1. Sr8Sb5At [I-4], 121Sb Mössbauer spectrum: r2SCAN+rVV10 average Mössbauer isomer shift (IS) referenced to InSb 1.46 mm/s
2. La2MgPt4Sb3 [P-4m2], 121Sb Mössbauer spectrum: r²SCAN average Mössbauer isomer shift (IS) referenced to InSb 2.17 mm/s